{"compound": "Ga2BN3", "space_group": "Imm2", "system": "under 2.5 GPa", "method": "r2SCAN", "minimum optical phonon frequency ω_min at the Γ point (imaginary modes negative) [cm⁻¹]": 188.2}
{"compound": "Ca2Pd2Ag", "space_group": "C2/c", "method": "MACE-MPA-0 (machine-learned potential)", "minimum optical phonon frequency ω_min at the Γ point (imaginary modes negative) [cm⁻¹]": 53.80}
{"compound": "AgBSi4N4", "space_group": "P-43m", "method": "PET-OMAD-S (machine-learned potential)", "minimum optical phonon frequency ω_min at the Γ point (imaginary modes negative) [cm⁻¹]": 37.22}
{"compound": "Pb2AlNbO6", "space_group": "Fm-3m", "method": "SevenNet-l3i5 (machine-learned potential)", "minimum optical phonon frequency ω_min at the Γ point (imaginary modes negative) [cm⁻¹]": -32.61}
{"compound": "SrMg2Ag2", "space_group": "I4/mmm", "method": "PBEsol", "minimum optical phonon frequency ω_min at the Γ point (imaginary modes negative) [cm⁻¹]": 82.86}
{"compound": "Ru2CuNiAl4", "space_group": "P4mm", "method": "PBEsol", "minimum optical phonon frequency ω_min at the Γ point (imaginary modes negative) [cm⁻¹]": 104.4}
{"compound": "Y3Ru2Zn4", "space_group": "C2/m", "method": "PET-OMat-S (machine-learned potential)", "minimum optical phonon frequency ω_min at the Γ point (imaginary modes negative) [cm⁻¹]": 27.46}
{"compound": "GeSnSTe", "space_group": "P21/m", "method": "PET-OMAD-S (machine-learned potential)", "minimum optical phonon frequency ω_min at the Γ point (imaginary modes negative) [cm⁻¹]": -47.43}
{"compound": "Co3Ag4Cu5", "space_group": "P3m1", "method": "PBEsol", "minimum optical phonon frequency ω_min at the Γ point (imaginary modes negative) [cm⁻¹]": 24.20}
{"compound": "La4WAs2Te", "space_group": "P2/m", "method": "PBEsol", "minimum optical phonon frequency ω_min at the Γ point (imaginary modes negative) [cm⁻¹]": -25.81}
{"compound": "YTiTa2O8", "space_group": "P2", "method": "SevenNet-0 (machine-learned potential)", "minimum optical phonon frequency ω_min at the Γ point (imaginary modes negative) [cm⁻¹]": 86.83}
{"compound": "CaCu2In", "space_group": "R-3m", "method": "HSE06", "minimum optical phonon frequency ω_min at the Γ point (imaginary modes negative) [cm⁻¹]": 63.59}